First-principles data

InGaZnO4 in a low-density amorphous state at 4.75 g/cm³, O atom (neighbours Zn at 1.85 Å (which has 3 O), Ga at 1.86 Å (4 O), In at 2.19 Å (5 O)), pristine, quenched model 1, 1 eV broadening, energies calibrated against the measured ZnO peak | r2SCAN with half a core hole (remark: such values missed their lab check; a learned potential made the glass) | E_onset (O K-edge, σ = 0.25 Mb): 531.90 eV | intensity-weighted mean energy of the O K-edge absorption (528–548 eV): 538.97 eV | 1st peak energy in O K-XANES (of 5 peaks): 533.6 eV | O K-edge XAS peak position (peak 2 of 5): 535.7 eV | O K-edge XAS peak energy E_peak (3rd of 5): 538.7 eV | O K-edge NEXAFS peak position (4th of 5): 541.3 eV